Formula & Symmetry & Case & Method & Result \\
\hline
C12H10Dy2O16 (1-10) & P-1 & HO termination above H and H & r2SCAN+rVV10 & H surface-atom displacement along the outward normal, referenced to the slab center -0.37 Å; O surface-atom displacement along the outward normal, referenced to the slab center -0.30 Å \\
YIrAl (001) & Pnma & Y termination above Ir & DFT-r2SCAN & Y surface-atom displacement along the outward normal, referenced to the slab center -0.04 Å \\
BaAl4Sb2O12 (101) & I4/m & Al termination above 2 O & DFT-r2SCAN & Al surface-atom displacement along the outward normal, referenced to the slab center -0.75 Å \\
bismuth disulfide (BiS2) & P21 & (100) slab, Bi termination above S & r2SCAN+rVV10 & Bi surface-atom displacement along the outward normal, referenced to the slab center -0.33 Å \\